First-principles data

DFT (r2SCAN) gives AsPPt (space group P2₁3, #198) a calculated density of 9.90 g/cm³, a formation energy with respect to competing phases of 17 meV/atom and a cohesive energy per atom of 4.65 eV atom⁻¹. DFT (r2SCAN) gives CsO₄RbTiZn (space group I4̄, #82) a calculated density of 4.57 g/cm³ and a cohesive energy per atom of 4.74 eV atom⁻¹.